Relaxed structures from a DFT study of the reaction N2H4(g) + H* → N2H3* + H2(g) (exchange with a surface group; the molecule's H atom bonds to the surface group's H atom, and the rest of the molecule stays on the surface) at a surface Al atom on otherwise clean AlN(11-20)

They can include metastable forms, forms that only their symmetry keeps from distorting, and reference structures, such as a clean host or a free molecule. Many lattices were held, and may come from another functional. Learned potentials proposed many of the starting structures, and made any amorphous part.

A slab (40 Al, 22 H and 42 N atoms), relaxed in r2SCAN+rVV10 with the first 32 atoms held:
104
Lattice="10.7519 0 0 0 9.9456 0 0 0 22.5" pbc="T T F"
H 3.729 1.994 6
H 9.105 1.994 6
H 1.647 4.48 6
H 7.022 4.48 6
H 3.729 6.966 6
H 9.105 6.966 6
H 1.647 9.453 6
H 7.022 9.453 6
H 1.376 2.213 6.469
H 6.752 2.213 6.469
H 4 4.699 6.469
H 9.376 4.699 6.469
H 1.376 7.186 6.469
H 6.752 7.186 6.469
H 4 9.672 6.469
H 9.376 9.672 6.469
Al 0.896 0 7.3
Al 6.272 0 7.3
N 0.896 1.898 7.3
N 6.272 1.898 7.3
Al 4.48 2.486 7.3
Al 9.856 2.486 7.3
N 4.48 4.385 7.3
N 9.856 4.385 7.3
Al 0.896 4.973 7.3
Al 6.272 4.973 7.3
N 0.896 6.871 7.3
N 6.272 6.871 7.3
Al 4.48 7.459 7.3
Al 9.856 7.459 7.3
N 4.48 9.357 7.3
N 9.856 9.357 7.3
Al 3.561 0.029 8.843
Al 8.931 0.023 8.841
Al 1.819 2.512 8.844
Al 7.189 2.516 8.846
Al 3.567 4.994 8.848
Al 8.929 4.996 8.844
Al 1.816 7.482 8.843
Al 7.19 7.479 8.844
N 3.6 1.916 8.868
N 8.972 1.911 8.859
N 1.781 4.4 8.866
N 7.147 4.402 8.872
N 3.597 6.883 8.863
N 8.974 6.883 8.859
N 1.78 9.371 8.859
N 7.153 9.368 8.856
Al 0.879 0.021 10.38
Al 6.263 0.022 10.384
N 0.907 1.921 10.394
N 6.288 1.918 10.387
Al 4.497 2.5 10.41
Al 9.86 2.506 10.388
N 4.473 4.4 10.407
N 9.84 4.403 10.39
Al 0.881 4.992 10.391
Al 6.271 4.99 10.436
N 0.907 6.891 10.392
N 6.281 6.886 10.381
Al 4.496 7.481 10.386
Al 9.861 7.474 10.391
N 4.463 9.381 10.395
N 9.841 9.375 10.387
N 8.96 1.896 11.95
N 7.164 9.338 11.93
N 1.786 9.369 11.946
Al 3.565 0.026 11.984
Al 8.928 0.001 11.978
N 3.585 1.921 11.973
Al 1.809 2.499 11.98
Al 7.171 2.507 12
N 1.806 4.398 11.966
N 7.145 4.395 11.996
Al 3.586 5.002 11.953
Al 8.925 4.965 11.991
N 3.577 6.885 11.954
N 8.958 6.864 11.953
Al 7.165 7.437 11.989
Al 1.8 7.475 11.985
Al 0.709 0.096 13.28
Al 6.125 0.083 13.285
Al 9.998 2.593 13.305
Al 0.726 5.103 13.294
Al 4.655 7.591 13.281
Al 9.995 7.562 13.312
N 6.27 1.841 13.446
Al 4.594 2.502 13.446
N 0.892 1.865 13.488
N 4.496 4.373 13.483
N 9.871 4.357 13.463
N 0.894 6.867 13.484
N 6.254 6.866 13.468
N 9.834 9.332 13.476
N 4.455 9.358 13.5
Al 6.332 5.039 13.629
H 4.009 4.638 14.343
H 1.935 2.365 14.987
H 6.912 4.481 15.011
H 3.779 0.894 15.103
N 3.863 1.92 15.186
N 2.677 2.594 15.677
H 4.631 2.113 15.829
H 2.411 2.163 16.56

A slab (40 Al, 22 H and 42 N atoms), relaxed in r2SCAN+rVV10 with the first 32 atoms held:
104
Lattice="10.7519 0 0 0 9.9456 0 0 0 22.5" pbc="T T F"
H 3.729 1.994 6
H 9.105 1.994 6
H 1.647 4.48 6
H 7.022 4.48 6
H 3.729 6.966 6
H 9.105 6.966 6
H 1.647 9.453 6
H 7.022 9.453 6
H 1.376 2.213 6.469
H 6.752 2.213 6.469
H 4 4.699 6.469
H 9.376 4.699 6.469
H 1.376 7.186 6.469
H 6.752 7.186 6.469
H 4 9.672 6.469
H 9.376 9.672 6.469
Al 0.896 0 7.3
Al 6.272 0 7.3
N 0.896 1.898 7.3
N 6.272 1.898 7.3
Al 4.48 2.486 7.3
Al 9.856 2.486 7.3
N 4.48 4.385 7.3
N 9.856 4.385 7.3
Al 0.896 4.973 7.3
Al 6.272 4.973 7.3
N 0.896 6.871 7.3
N 6.272 6.871 7.3
Al 4.48 7.459 7.3
Al 9.856 7.459 7.3
N 4.48 9.357 7.3
N 9.856 9.357 7.3
Al 3.556 0.031 8.843
Al 8.932 0.022 8.845
Al 1.811 2.511 8.844
Al 7.185 2.512 8.848
Al 3.562 4.993 8.834
Al 8.943 4.994 8.847
Al 1.815 7.477 8.849
Al 7.197 7.485 8.846
N 3.595 1.917 8.865
N 8.964 1.908 8.856
N 1.779 4.4 8.865
N 7.16 4.401 8.859
N 3.601 6.882 8.862
N 8.977 6.883 8.865
N 1.776 9.366 8.86
N 7.15 9.372 8.867
Al 0.875 0.004 10.388
Al 6.256 0.027 10.397
N 0.888 1.903 10.378
N 6.274 1.921 10.394
Al 4.482 2.498 10.416
Al 9.844 2.491 10.391
N 4.496 4.404 10.372
N 9.847 4.389 10.393
Al 0.885 4.981 10.412
Al 6.287 5.003 10.392
N 0.912 6.882 10.398
N 6.297 6.904 10.405
Al 4.5 7.496 10.379
Al 9.87 7.47 10.399
N 4.463 9.388 10.391
N 9.828 9.37 10.399
N 1.822 4.369 11.936
Al 3.566 5.012 11.875
N 3.602 6.891 11.94
N 1.786 9.338 11.947
Al 3.554 0.03 11.987
N 3.572 1.92 11.963
N 8.901 1.888 11.954
Al 1.793 2.472 11.96
Al 7.114 2.503 12.008
N 7.195 4.396 11.952
Al 9.004 4.968 12.007
N 8.972 6.86 11.964
Al 1.808 7.439 12.005
Al 7.2 7.487 12.01
N 7.139 9.389 11.987
Al 8.932 9.933 12.009
Al 0.713 0.051 13.292
Al 6.07 0.187 13.325
Al 9.968 2.583 13.272
Al 6.242 5.109 13.334
Al 10.061 7.49 13.325
Al 4.668 7.609 13.276
N 0.823 1.816 13.422
N 4.533 4.47 13.383
N 6.15 1.968 13.512
N 9.933 4.35 13.493
Al 0.93 4.953 13.487
N 0.95 6.779 13.509
N 6.292 6.88 13.51
N 9.847 9.262 13.482
N 4.457 9.363 13.486
Al 4.387 2.584 13.555
H 4.047 4.784 14.225
H 6.835 3.709 14.724
H 1.265 2.99 14.789
N 3.229 2.84 15.027
N 2.005 3.698 14.966
H 7.071 4.393 15.013
H 2.931 2.02 15.548
H 1.885 4.089 15.9

A slab (40 Al, 22 H and 42 N atoms), relaxed in r2SCAN+rVV10 with the first 32 atoms held:
104
Lattice="10.7519 0 0 0 9.9456 0 0 0 22.5" pbc="T T F"
H 3.729 1.994 6
H 9.105 1.994 6
H 1.647 4.48 6
H 7.022 4.48 6
H 3.729 6.966 6
H 9.105 6.966 6
H 1.647 9.453 6
H 7.022 9.453 6
H 1.376 2.213 6.469
H 6.752 2.213 6.469
H 4 4.699 6.469
H 9.376 4.699 6.469
H 1.376 7.186 6.469
H 6.752 7.186 6.469
H 4 9.672 6.469
H 9.376 9.672 6.469
Al 0.896 0 7.3
Al 6.272 0 7.3
N 0.896 1.898 7.3
N 6.272 1.898 7.3
Al 4.48 2.486 7.3
Al 9.856 2.486 7.3
N 4.48 4.385 7.3
N 9.856 4.385 7.3
Al 0.896 4.973 7.3
Al 6.272 4.973 7.3
N 0.896 6.871 7.3
N 6.272 6.871 7.3
Al 4.48 7.459 7.3
Al 9.856 7.459 7.3
N 4.48 9.357 7.3
N 9.856 9.357 7.3
Al 3.555 0.032 8.842
Al 8.932 0.024 8.846
Al 1.81 2.511 8.846
Al 7.186 2.51 8.848
Al 3.561 4.993 8.834
Al 8.944 4.993 8.848
Al 1.815 7.477 8.848
Al 7.197 7.486 8.845
N 3.594 1.918 8.866
N 8.966 1.909 8.859
N 1.778 4.4 8.865
N 7.162 4.399 8.856
N 3.601 6.882 8.862
N 8.977 6.882 8.865
N 1.776 9.365 8.86
N 7.15 9.372 8.867
Al 0.874 0.006 10.386
Al 6.255 0.03 10.395
N 0.886 1.903 10.378
N 6.273 1.923 10.392
Al 4.48 2.496 10.42
Al 9.841 2.491 10.402
N 4.496 4.404 10.374
N 9.845 4.39 10.394
Al 0.882 4.98 10.412
Al 6.286 5.002 10.379
N 0.911 6.881 10.397
N 6.297 6.902 10.403
Al 4.499 7.497 10.378
Al 9.87 7.469 10.399
N 4.462 9.388 10.392
N 9.828 9.369 10.4
N 1.816 4.37 11.938
N 7.197 4.394 11.944
Al 3.557 5.008 11.874
N 3.6 6.887 11.94
N 1.784 9.335 11.943
Al 3.55 0.035 11.986
N 3.566 1.925 11.966
N 8.901 1.891 11.96
Al 1.784 2.472 11.965
Al 7.113 2.497 12.015
Al 9.009 4.965 12.013
N 8.972 6.861 11.966
Al 1.806 7.437 12.004
Al 7.204 7.492 12.003
N 7.139 9.386 11.984
Al 8.931 9.938 12.005
Al 0.717 0.054 13.286
Al 6.062 0.184 13.317
Al 9.938 2.567 13.324
Al 6.214 5.13 13.272
Al 10.06 7.493 13.328
Al 4.658 7.611 13.276
N 0.815 1.817 13.42
N 4.53 4.468 13.391
N 6.145 1.959 13.502
N 9.93 4.346 13.497
Al 0.922 4.952 13.49
N 0.948 6.781 13.508
N 6.288 6.883 13.503
N 9.845 9.27 13.49
N 4.45 9.361 13.485
Al 4.394 2.578 13.565
H 4.049 4.782 14.235
H 1.268 2.973 14.757
H 9.163 1.338 14.874
H 8.866 2.022 15.05
N 3.228 2.84 15.031
N 1.998 3.69 14.959
H 2.932 2.023 15.559
H 1.861 4.064 15.897

A slab (40 Al, 22 H and 42 N atoms), relaxed in r2SCAN+rVV10 with the first 32 atoms held:
104
Lattice="10.7519 0 0 0 9.9456 0 0 0 22.5" pbc="T T F"
H 3.729 1.994 6
H 9.105 1.994 6
H 1.647 4.48 6
H 7.022 4.48 6
H 3.729 6.966 6
H 9.105 6.966 6
H 1.647 9.453 6
H 7.022 9.453 6
H 1.376 2.213 6.469
H 6.752 2.213 6.469
H 4 4.699 6.469
H 9.376 4.699 6.469
H 1.376 7.186 6.469
H 6.752 7.186 6.469
H 4 9.672 6.469
H 9.376 9.672 6.469
Al 0.896 0 7.3
Al 6.272 0 7.3
N 0.896 1.898 7.3
N 6.272 1.898 7.3
Al 4.48 2.486 7.3
Al 9.856 2.486 7.3
N 4.48 4.385 7.3
N 9.856 4.385 7.3
Al 0.896 4.973 7.3
Al 6.272 4.973 7.3
N 0.896 6.871 7.3
N 6.272 6.871 7.3
Al 4.48 7.459 7.3
Al 9.856 7.459 7.3
N 4.48 9.357 7.3
N 9.856 9.357 7.3
Al 3.561 0.022 8.833
Al 8.941 0.02 8.848
Al 1.816 2.505 8.844
Al 7.196 2.515 8.846
Al 3.563 5.002 8.845
Al 8.925 4.995 8.845
Al 1.811 7.485 8.84
Al 7.184 7.482 8.85
N 3.6 1.913 8.857
N 8.977 1.91 8.862
N 1.782 4.394 8.859
N 7.143 4.402 8.878
N 3.594 6.887 8.87
N 8.964 6.88 8.859
N 1.778 9.373 8.863
N 7.162 9.371 8.855
Al 0.883 0.014 10.406
Al 6.289 0.021 10.389
N 0.911 1.916 10.393
N 6.301 1.925 10.399
Al 4.51 2.515 10.366
Al 9.867 2.496 10.397
N 4.472 4.41 10.408
N 9.826 4.397 10.398
Al 0.87 4.974 10.376
Al 6.269 5.003 10.441
N 0.88 6.872 10.374
N 6.278 6.894 10.393
Al 4.493 7.479 10.41
Al 9.834 7.466 10.4
N 4.491 9.378 10.362
N 9.847 9.362 10.392
Al 3.585 0.031 11.904
N 3.595 1.926 11.915
N 1.803 4.376 11.942
Al 3.565 5.02 11.946
Al 1.781 7.467 11.924
N 1.815 9.353 11.932
N 7.204 9.351 11.944
N 8.982 1.884 11.961
Al 1.805 2.468 11.994
Al 7.213 2.519 12.004
N 7.119 4.409 12.019
Al 8.91 4.951 12.009
N 3.554 6.895 11.968
N 8.921 6.856 11.978
Al 7.108 7.452 12.031
Al 8.993 9.936 12.01
Al 0.695 5.037 13.246
Al 6.169 0.111 13.276
Al 4.679 2.519 13.263
Al 10.056 2.527 13.325
Al 9.978 7.561 13.311
N 0.866 6.805 13.446
Al 4.476 7.65 13.441
N 4.495 9.472 13.42
N 0.953 1.825 13.509
N 6.313 1.873 13.476
N 4.46 4.34 13.499
N 9.856 4.299 13.465
N 6.12 6.911 13.484
N 9.928 9.327 13.493
Al 0.903 9.943 13.476
Al 6.299 5.091 13.648
H 3.99 4.599 14.366
H 2.011 7.241 14.507
H 3.215 9.702 14.494
N 2.844 7.818 14.878
N 2.333 9.207 14.864
H 6.883 4.563 15.036
H 3.07 7.573 15.839
H 2.129 9.49 15.82

A slab (40 Al, 22 H and 42 N atoms), relaxed in r2SCAN+rVV10 with the first 32 atoms held:
104
Lattice="10.7519 0 0 0 9.9456 0 0 0 22.5" pbc="T T F"
H 3.729 1.994 6
H 9.105 1.994 6
H 1.647 4.48 6
H 7.022 4.48 6
H 3.729 6.966 6
H 9.105 6.966 6
H 1.647 9.453 6
H 7.022 9.453 6
H 1.376 2.213 6.469
H 6.752 2.213 6.469
H 4 4.699 6.469
H 9.376 4.699 6.469
H 1.376 7.186 6.469
H 6.752 7.186 6.469
H 4 9.672 6.469
H 9.376 9.672 6.469
Al 0.896 0 7.3
Al 6.272 0 7.3
N 0.896 1.898 7.3
N 6.272 1.898 7.3
Al 4.48 2.486 7.3
Al 9.856 2.486 7.3
N 4.48 4.385 7.3
N 9.856 4.385 7.3
Al 0.896 4.973 7.3
Al 6.272 4.973 7.3
N 0.896 6.871 7.3
N 6.272 6.871 7.3
Al 4.48 7.459 7.3
Al 9.856 7.459 7.3
N 4.48 9.357 7.3
N 9.856 9.357 7.3
Al 3.557 0.025 8.839
Al 8.936 0.028 8.844
Al 1.81 2.512 8.847
Al 7.196 2.514 8.846
Al 3.564 4.996 8.846
Al 8.932 4.993 8.845
Al 1.813 7.483 8.845
Al 7.193 7.48 8.843
N 3.594 1.914 8.859
N 8.977 1.914 8.869
N 1.782 4.4 8.863
N 7.145 4.401 8.874
N 3.597 6.883 8.863
N 8.973 6.882 8.858
N 1.778 9.371 8.861
N 7.155 9.37 8.858
Al 0.879 0.025 10.387
Al 6.264 0.016 10.385
N 0.91 1.921 10.393
N 6.282 1.915 10.392
Al 4.492 2.503 10.379
Al 9.863 2.503 10.423
N 4.474 4.4 10.408
N 9.839 4.402 10.386
Al 0.877 4.99 10.389
Al 6.272 4.995 10.434
N 0.908 6.89 10.391
N 6.283 6.891 10.384
Al 4.498 7.482 10.383
Al 9.861 7.474 10.391
N 4.464 9.381 10.388
N 9.843 9.374 10.388
N 3.576 1.919 11.947
Al 3.57 5.007 11.944
N 8.956 6.865 11.949
N 7.172 9.348 11.941
N 1.784 9.369 11.95
Al 3.556 0.018 11.974
Al 8.947 0.014 11.98
N 8.968 1.902 11.976
Al 1.77 2.501 12.007
Al 7.201 2.502 11.975
N 1.809 4.398 11.954
N 7.138 4.389 11.997
Al 8.939 4.957 11.993
N 3.582 6.883 11.953
Al 7.172 7.444 11.991
Al 1.8 7.477 11.986
Al 0.736 0.123 13.311
Al 6.117 0.075 13.287
Al 4.65 2.525 13.29
Al 0.717 5.089 13.279
Al 10.014 7.544 13.306
Al 4.65 7.602 13.278
N 6.284 1.847 13.475
N 0.88 1.887 13.493
Al 9.925 2.563 13.5
N 4.487 4.351 13.499
N 9.865 4.375 13.457
N 0.912 6.854 13.481
N 6.246 6.864 13.468
N 9.856 9.318 13.475
N 4.46 9.366 13.471
Al 6.347 5.047 13.62
H 4.019 4.64 14.36
H 7.796 2.302 14.684
H 6.925 4.466 14.995
H 9.106 0.22 15.107
N 8.76 2.186 15.061
H 8.909 2.96 15.707
N 8.875 0.947 15.799
H 7.971 0.738 16.216

A slab (40 Al, 22 H and 42 N atoms), relaxed in r2SCAN+rVV10 with the first 32 atoms held:
104
Lattice="10.7519 0 0 0 9.9456 0 0 0 22.5" pbc="T T F"
H 3.729 1.994 6
H 9.105 1.994 6
H 1.647 4.48 6
H 7.022 4.48 6
H 3.729 6.966 6
H 9.105 6.966 6
H 1.647 9.453 6
H 7.022 9.453 6
H 1.376 2.213 6.469
H 6.752 2.213 6.469
H 4 4.699 6.469
H 9.376 4.699 6.469
H 1.376 7.186 6.469
H 6.752 7.186 6.469
H 4 9.672 6.469
H 9.376 9.672 6.469
Al 0.896 0 7.3
Al 6.272 0 7.3
N 0.896 1.898 7.3
N 6.272 1.898 7.3
Al 4.48 2.486 7.3
Al 9.856 2.486 7.3
N 4.48 4.385 7.3
N 9.856 4.385 7.3
Al 0.896 4.973 7.3
Al 6.272 4.973 7.3
N 0.896 6.871 7.3
N 6.272 6.871 7.3
Al 4.48 7.459 7.3
Al 9.856 7.459 7.3
N 4.48 9.357 7.3
N 9.856 9.357 7.3
Al 3.556 0.025 8.839
Al 8.936 0.027 8.844
Al 1.81 2.512 8.847
Al 7.196 2.514 8.845
Al 3.564 4.996 8.846
Al 8.932 4.994 8.845
Al 1.813 7.483 8.845
Al 7.193 7.48 8.843
N 3.595 1.913 8.859
N 8.977 1.914 8.866
N 1.782 4.4 8.864
N 7.146 4.401 8.874
N 3.597 6.883 8.863
N 8.973 6.883 8.86
N 1.777 9.371 8.861
N 7.155 9.369 8.857
Al 0.878 0.025 10.386
Al 6.264 0.015 10.384
N 0.911 1.922 10.394
N 6.283 1.915 10.391
Al 4.493 2.502 10.379
Al 9.863 2.504 10.416
N 4.474 4.399 10.409
N 9.84 4.404 10.387
Al 0.878 4.991 10.389
Al 6.273 4.993 10.434
N 0.908 6.89 10.392
N 6.283 6.889 10.384
Al 4.497 7.481 10.384
Al 9.86 7.473 10.394
N 4.463 9.38 10.388
N 9.842 9.373 10.39
N 3.579 1.919 11.948
Al 3.572 5.005 11.947
N 7.17 9.344 11.939
Al 3.553 0.016 11.974
Al 8.945 0.012 11.984
N 8.968 1.901 11.962
Al 1.775 2.503 12.007
Al 7.201 2.5 11.976
N 1.808 4.4 11.957
N 7.14 4.387 11.996
Al 8.939 4.959 11.995
N 3.579 6.88 11.954
N 8.957 6.867 11.955
Al 7.171 7.441 11.992
Al 1.798 7.477 11.988
N 1.78 9.37 11.95
Al 0.729 0.127 13.307
Al 6.109 0.068 13.28
Al 4.656 2.52 13.292
Al 0.712 5.093 13.279
Al 4.648 7.597 13.279
Al 10.009 7.558 13.314
N 6.288 1.838 13.472
N 0.887 1.892 13.495
Al 9.926 2.563 13.475
N 4.492 4.346 13.503
N 9.863 4.373 13.463
N 0.906 6.857 13.483
N 6.244 6.859 13.467
N 9.847 9.331 13.491
N 4.454 9.36 13.469
Al 6.353 5.042 13.621
H 4.025 4.634 14.364
H 7.861 2.048 14.769
N 8.865 1.96 15.013
H 6.952 4.456 14.989
H 9.017 0.962 15.184
H 8.702 3.612 16.076
N 9.066 2.678 16.274
H 10.075 2.803 16.352

A slab (40 Al, 20 H and 42 N atoms), relaxed in r2SCAN+rVV10 with the first 32 atoms held:
102
Lattice="10.7519 0 0 0 9.9456 0 0 0 22.5" pbc="T T F"
H 3.729 1.994 6
H 9.105 1.994 6
H 1.647 4.48 6
H 7.022 4.48 6
H 3.729 6.966 6
H 9.105 6.966 6
H 1.647 9.453 6
H 7.022 9.453 6
H 1.376 2.213 6.469
H 6.752 2.213 6.469
H 4 4.699 6.469
H 9.376 4.699 6.469
H 1.376 7.186 6.469
H 6.752 7.186 6.469
H 4 9.672 6.469
H 9.376 9.672 6.469
Al 0.896 0 7.3
Al 6.272 0 7.3
N 0.896 1.898 7.3
N 6.272 1.898 7.3
Al 4.48 2.486 7.3
Al 9.856 2.486 7.3
N 4.48 4.385 7.3
N 9.856 4.385 7.3
Al 0.896 4.973 7.3
Al 6.272 4.973 7.3
N 0.896 6.871 7.3
N 6.272 6.871 7.3
Al 4.48 7.459 7.3
Al 9.856 7.459 7.3
N 4.48 9.357 7.3
N 9.856 9.357 7.3
Al 3.556 0.031 8.843
Al 8.932 0.022 8.846
Al 1.81 2.511 8.846
Al 7.186 2.51 8.848
Al 3.561 4.993 8.834
Al 8.944 4.994 8.847
Al 1.815 7.478 8.849
Al 7.197 7.486 8.845
N 3.594 1.918 8.866
N 8.964 1.908 8.857
N 1.778 4.4 8.866
N 7.162 4.4 8.856
N 3.601 6.882 8.862
N 8.977 6.883 8.865
N 1.776 9.366 8.861
N 7.15 9.372 8.867
Al 0.875 0.004 10.389
Al 6.256 0.03 10.397
N 0.887 1.902 10.379
N 6.274 1.923 10.392
Al 4.481 2.496 10.42
Al 9.843 2.49 10.393
N 4.496 4.404 10.374
N 9.846 4.389 10.392
Al 0.884 4.981 10.413
Al 6.286 5.003 10.379
N 0.912 6.882 10.398
N 6.297 6.902 10.403
Al 4.499 7.497 10.379
Al 9.871 7.471 10.399
N 4.462 9.388 10.393
N 9.828 9.371 10.4
N 1.818 4.368 11.938
N 7.198 4.393 11.944
Al 3.559 5.009 11.875
N 3.601 6.888 11.941
N 1.785 9.339 11.949
Al 3.552 0.033 11.989
N 3.568 1.924 11.967
N 8.9 1.889 11.955
Al 1.789 2.47 11.964
Al 7.111 2.498 12.017
Al 9.007 4.969 12.007
N 8.972 6.86 11.964
Al 1.807 7.439 12.006
Al 7.205 7.493 12.003
N 7.139 9.387 11.985
Al 8.931 9.934 12.01
Al 0.71 0.051 13.293
Al 6.069 0.184 13.324
Al 9.958 2.584 13.281
Al 6.217 5.129 13.275
Al 10.06 7.488 13.328
Al 4.661 7.611 13.277
N 0.815 1.817 13.423
N 4.532 4.469 13.392
N 6.143 1.959 13.499
N 9.933 4.352 13.491
Al 0.929 4.953 13.491
N 0.95 6.779 13.509
N 6.29 6.883 13.502
N 9.845 9.26 13.482
N 4.454 9.361 13.488
Al 4.394 2.579 13.566
H 4.052 4.786 14.236
H 1.259 2.987 14.783
N 3.223 2.843 15.027
N 1.998 3.698 14.963
H 2.932 2.031 15.563
H 1.875 4.087 15.897
